First-principles data

| crystal | space group | functional | electron transport lifetime τtr [fs] | electron mobility along the highest-mobility axis (full matrix elements) [cm²/(V s)] | electron density-of-states effective mass (HSE06) [m_0] | weighted electron mobility μ(m*_DOS/me)^(3/2) [cm²/(V s)] | c-axis electron mobility (tetragonal, trigonal or hexagonal) [cm²/(V s)] | acoustic-mode share of the resistance to electron transport, to the nearest 5 percent [%] |
|---|---|---|---|---|---|---|---|---|
| tetragonal Na2CdSiO4 | I-42m | PBEsol, with HSE06's band energies | 17 | 74 | 0.42 | 19 | 60 | 20 |